Cd2HgZn2Te5 [R3m], R3m order with 40% unlike pairs by SG4 (remark: doubtful: it includes the strain energy of another functional's geometry) → energy relative to the R3m ordering with 20% unlike pairs -0.721 meV per atom